First-principles data

Calculations on a (01$\bar{1}$) slab of triclinic Sn$_2$H$_3$CPO$_3$Cl$_2$ (P$\bar{1}$) (terminated by H (out of SnH) over HC (out of HCOCl), Sn, H, O, half a plane of P$_2$O$_2$, OCl (out of HCOCl), Cl, Sn (out of SnH) and SnH) with r2SCAN+rVV10 yield a displacement of surface hydrogen atoms away from the middle of the slab of 0.05 Å.

Calculations on the (0001) surface of ZrMo2O8 (P-31c) (ending in 3 O over 3 Mo) with r2SCAN+rVV10 yield a displacement of surface oxygen atoms away from the middle of the slab of -0.02 Å.

With r2SCAN+rVV10, we obtain for the (010) surface of BiTe2 (C2/m) (ending in BiTe2 over BiTe2) a displacement of surface bismuth atoms away from the middle of the slab of -0.35 Å.

With DFT-r2SCAN, we obtain for the (001) surface of YCo2B2 (I4/mmm) (ending in half a plane of Y over B) a displacement of surface yttrium atoms away from the middle of the slab of -0.31 Å.

With DFT-r2SCAN, we obtain for a (0001) slab of rhombohedral Y$_6$MoO$_{12}$ (R$\bar{3}$) (terminated by 3 O over 3 O and 3 Y) a displacement of surface oxygen atoms away from the middle of the slab of -0.10 Å.

With DFT-r2SCAN, we obtain for a ($\bar{1}$13) slab of triclinic Fe$_2$Co$_{13}$ (P$\bar{1}$) (terminated by Fe$_2$Co$_{13}$ over Fe$_2$Co$_{13}$) a displacement of surface cobalt atoms away from the middle of the slab of -0.06 Å and a displacement of surface iron atoms away from the middle of the slab of 0.01 Å.

Calculations on a (111) slab of cubic beryllium nitride (Be$_3$N$_2$) (Ia$\bar{3}$) (terminated by 3 Be over 3 Be and 6 Be) with DFT-r2SCAN yield a displacement of surface beryllium atoms away from the middle of the slab of -0.23 Å.

With DFT-r2SCAN, we obtain for a (0001) slab of trigonal Cu$_2$Al$_3$ (P$\bar{3}$m1) (terminated by Al over Cu) a displacement of surface aluminum atoms away from the middle of the slab of 0.00 Å.

With DFT-r2SCAN, we obtain for a (100) slab of monoclinic Ba$_2$V$_2$Te$_2$O$_{11}$ (P2$_1$/m) (terminated by O (out of VO) over O, V (out of VO) and O) a displacement of surface oxygen atoms away from the middle of the slab of -0.21 Å.

With r2SCAN+rVV10, we obtain for a (101) slab of tetragonal Ba$_2$TeF$_2$ (I4/mmm) (terminated by Ba over F) a displacement of surface barium atoms away from the middle of the slab of -0.25 Å.

Calculations on a (210) slab of orthorhombic NbNiGe (Pnma) (terminated by Ge over Nb) with DFT-r2SCAN yield a displacement of surface germanium atoms away from the middle of the slab of 0.05 Å.

Calculations on a (100) slab of orthorhombic Al$_2$SiO$_4$F$_2$ (Pnma) (terminated by half a plane of O$_2$F$_4$ over 2 Al) with DFT-r2SCAN yield a displacement of surface oxygen atoms away from the middle of the slab of -0.26 Å and a displacement of surface fluorine atoms away from the middle of the slab of 0.33 Å.